DFT results

Within DFT-r2SCAN, Hf3SnO8 in I-42m, #121 (remark: doubtful: two programs disagree under PBEsol) is found to have a calculated energy gap of 4.4 eV.
LiScAuGa in F-43m, #216 was studied in PET-MAD-S 1.6 (machine-learned potential), where its lowest zone-center optical phonon frequency (negative if imaginary) equals 131.9 cm⁻¹.